PBEsol gives GB diffusion of Cd in the Σ5 (310)[001] symmetric tilt GB of fcc Cu (remark: the same calculation in r2SCAN missed its lab check; may depend on the cell's width) an activation enthalpy of diffusion in the [001] direction, including any defect formation enthalpy of 1.70 eV, an activation energy difference relative to bulk diffusion, along the easiest direction of -0.14 eV and a minimum Qgb plus segregation energy, relative to lattice diffusion of -1.15 eV.